First-principles data

With r²SCAN+rVV10, we obtain for Cs4PbO4(100) [#14] (terminated by CsO over Cs, from the bulk band edges) an ionization potential (IP) of 3.61 eV.
Calculations on the H_i defect in Mg2SiSe4 [#62] with DD-RSH-CAM yield an E(-/+) - E_VBM of 2.05 eV and an E_CBM - E(-/+) of 1.52 eV.
With r2SCAN, we obtain for NbFeSb(111) [#216] (terminated by Sb over Fe, from the bulk band edges) an ionization potential (IP) of 4.93 eV.
With r²SCAN+rVV10 with HSE06 band edges, we obtain for the v_Mg defect in La2MgZnTe5 [#36] (remark: further charges may be stable) an E(0/2+) - E_VBM of 0.08 eV, an E_CBM - E(0/2+) of 1.30 eV, an E(2-/0) - E_VBM of 0.21 eV and an E_CBM - E(2-/0) of 1.16 eV.
With r2SCAN, we obtain for the (0001) surface of Mg5Rh2 [P63/mmc] (ending in half a plane of Mg over 3 Mg) a tensile surface stress τ averaged over in-plane directions of 1.8 N/m.
Calculations on Y4PdAg2Ga(0001) [#166] (terminated by Ag over Y and, on the other side, terminated by Y over Pd) with r2SCAN yield an average surface energy of 1.22 J m-2 and a mean tensile surface stress averaged over in-plane directions of 1.5 N/m.
With r2SCAN, we obtain for Gd4Ru6O19(110) [#197] (terminated by O over O, GdO2 (out of GdO3) and Ru) an E_vac − E_F of 5.40 eV.
With HSE06, we obtain for the S_O defect in baddeleyite-type HfO2 (remark: S_O(+8) may not be converged) a net magnetic moment of the defect with charge +8 of 0 Bohr magnetons.